Simulation summary

Compound & Space group & Case & Method & Remark & Result & observed \\
\hline
LaYO₂Te & I4mm & - & DFT-LDA & - & cell volume per atom 19.6 Å3/atom & - \\
Ag3Sn & I4/mmm & neutral Sn vacancy, 32-atom cell, Ag-rich & MACE-MPA-0 (machine-learned potential) & - & energy of formation 0.91 eV & - \\
Cs2SrCdCl6 & Fm-3m & neutral Sr vacancy, 40-atom cell, from the pure elements & MACE-MPA-0 (machine-learned potential) & - & energy of formation 8.14 eV & - \\
NbS₂F₂ & P1̄ & 2D form, 1L & rVV10 & - & cleaving energy 0.31 J/m^2 & - \\
K₂AuAsS₄ & P2₁/m & S_Au×, 32-atom cell, chemical potentials of the pure elements & PET-OMat-S+D3(BJ) (machine-learned potential) & - & energy of formation 0.95 eV & - \\
Ti₂NbSn & Cmcm & - & MACE-MPA-0 (machine-learned potential) & - & ΔEf -0.32 eV atom⁻¹ & - \\
GaAlSeS & P3m1 & - & HSE06+D3 & - & computed smallest direct gap 2.825 eV; harmonic average of the effective mass of holes over crystal directions 0.569 m_e & - \\
RhCu2Al3 & P-3m1 & - & PET-OMat-S (machine-learned potential) & - & Voigt–Reuss–Hill shear modulus 52.42 GPa; polycrystalline Young's modulus (Hill) 139.9 GPa; C11 235.2 GPa; C12 110.0 GPa; C13 78.01 GPa; C33 266.2 GPa & - \\
Ta₂CuAl₅ & P4/mmm & v_Ta× (next to 12 Al), 32-atom cell, chemical potentials of the pure elements & r2SCAN+SOC & - & energy of formation 1.17 eV & - \\
PbCdSTe & Pmm2 & v_S× (next to 2 Cd and 4 Pb), 32-atom cell, chemical potentials of the pure elements & rVV10 & - & energy of formation 1.82 eV & - \\
(110) MgPd₂Sb surface & Fm3̄m & 9.1 Å thick film & HSE03+SOC & - & workfunction 4.31 eV & - \\
Cs₂PtF₄BrCl & I4mm & - & r2SCAN meta-GGA & - & cell volume per atom 23.4 Å3/atom & - \\
Li2BaCaP2 & P-3m1 & (11-20) surface, 8.8 Å film & HSE06 hybrid DFT & - & EA 1.83 eV & - \\
Ca₂ScBiO₆ & P2₁/c & Sn_Bi, substituted fraction x = 1/4 & r2SCAN meta-GGA & - & computed largest gap near EF 2.607 eV; computed HOMO-LUMO gap 0.000 eV & - \\
(110) TiPd₂Zn₃ surface & P4mm & 9.0 Å thick film & DFT (PBEsol) & doubtful & near-Fermi-level density of states (DOS, window half-width ≈ 0.2 eV) 0.643 states/eV per atom & - \\
W₃MoC₂ & P2/m & v_C× (site 2 of 4), calculated in a cell of 36 atoms & r2SCAN meta-GGA & - & average outward breathing displacement of the defect's nearest neighbours -0.053 Å; greatest distance moved by any host atom 0.078 Å & - \\
MgCd₃STe₃ & P3m1 & - & HSE06 hybrid DFT & - & computed smallest direct gap 1.632 eV; harmonic average of the effective mass of holes over crystal directions 0.314 m_e & - \\
Cu₂Sb₂S₅ & - & Cd_Sb in a sheet, substituted fraction x = 1/8 & r2SCAN meta-GGA & doubtful: the cells may differ in a second way, such as a distortion that only some of them made, so their differences needn't come from the stated change & ΔE_sub -0.05 eV & - \\
Sc₃ZnGa₂ & P3̄m1 & Sn_Ga (site 2 of 3), substituted fraction x = 1/12 & r2SCAN meta-GGA & - & near-Fermi-level density of states (DOS, window half-width ≈ 0.4 eV) 0.520 states/eV per atom & - \\
Tl₂ReCl₂Br₄ & C2/m & - & HLE16 & not the ground state & net magnetization 0.33 μB/atom & - \\
MgPb3S2Se2 & R-3m & (10-10) surface, 4.7 Å film & r2SCAN meta-GGA & - & surface energy γ 0.23 J/m^2 & - \\
Zr₂Si & I4/mcm & Ni_Si, substituted fraction x = 1/8 & HSE06 hybrid DFT & - & ΔE_sub 2.41 eV & - \\
Ni6HfGe4 & P-6m2 & Au substituting for Ni (11-fold site), 1 in 18 & SCAN+rVV10 & doubtful: it includes the strain energy of another functional's geometry & ΔE_sub 1.12 eV & - \\
Rb₂NaRhBr₆ & P3̄m1 & v_Br×, calculated in a cell of 30 atoms & r2SCAN meta-GGA & - & greatest distance moved by any host atom 0.229 Å & - \\
V2WFe & Fm-3m & - & HSE06 hybrid DFT & - & computed bandgap 0.00 eV & - \\
Ti₆NbMoC₄ & R3m & - & HSE06 hybrid DFT & - & near-Fermi-level density of states (DOS, window half-width ≈ 0.4 eV) 0.496 states/eV per atom & - \\
alpha-La₂W₂O₉ & - & Y_La (site 1 of 2), substituted fraction x = 1/4 & DFT (PBEsol) & - & computed largest gap near EF 2.949 eV; computed HOMO-LUMO gap 2.949 eV & - \\
lithium niobate-type MgTiO₃ & - & Ga_Ti, substituted fraction x = 1/8 & DD-r2SCANH & - & computed largest gap near EF 4.613 eV; computed HOMO-LUMO gap 0.000 eV; total spin magnetic moment of the cell 1 Bohr magnetons; highest spin moment of any atom 0.261 Bohr magnetons & undoped MgTiO3 (geikielite, R-3): band gap = 3.7 eV \\
(112̄0) Mg₂BiN surface & R3̄m & 6.6 Å thick film & PET-MAD-S 1.6 (machine-learned potential) & - & surface energy γ 1.12 J/m^2 & - \\
Cd₂HgMg₂S₄Se & Imm2 & - & SevenNet-l3i5 (machine-learned potential) & doubtful: the cell and its end members may not have kept one structure & mixing enthalpy with respect to Imm2 Cd₃Mg₂S₄Se and Imm2 Hg₃Mg₂S₄Se -0.992 meV atom⁻¹ & - \\
(100) CsAgCl₂ surface & P4/nmm & 7.4 Å thick film & MGGAC & - & EA 2.31 eV & - \\
Ta₄N₅ & I4/m & - & HSE06 hybrid DFT & - & near-Fermi-level density of states (DOS, window half-width ≈ 0.4 eV) 0.139 states/eV per atom & - \\